Simulation summary

compound & case & method & remark & quadrupole coupling C_Q of ¹⁷O [MHz] \\
\hline
a-InGaZnO$_{4}$ at a low density of 4.75 g/cm³ & O atom (bonded to 1 In and 2 Ga at 1.86 to 2.13 Å), pristine, quenched model 3 & HSE06 on r²SCAN geometries & such values missed their lab check; a learned potential made the glass & 6.18 \\